Computed values

Compound & Symmetry & Method & Remark & Formation energy per atom [eV/atom] & lab value \\
\hline
NbZrTiN$_{2}$ & R3m & PET-OMat-S (machine-learned potential) & - & -1.35 & - \\
Ag$_{3}$Sr$_{2}$BaO$_{6}$ & C2/m & rSCAN & doubtful: it includes the strain energy of another functional's geometry & -1.68 & - \\
Co$_{2}$Rh$_{5}$Mn & I4/mmm & DFT (PBEsol) & - & 0.00 & - \\
IrNbTa & Fmmm & DFT (LDA) & doubtful: it includes the strain energy of another functional's geometry & -0.36 & - \\
HfSiSe & P4/nmm & PET-OMAD-S (machine-learned potential) & - & -1.09 & - \\
GaAg$_{2}$Mg$_{6}$ & P$\bar{3}$m1 & revTPSS & doubtful: it includes the strain energy of another functional's geometry & -0.11 & - \\
HfNbO4 & I-4m2 & r²SCAN+rVV10 & doubtful: it includes the strain energy of another functional's geometry & -3.29 & - \\
rock-salt VC & Fm-3m & MS1 & - & -0.44 & formation enthalpy = -105.1 kJ/mol (B1, 298 K) \\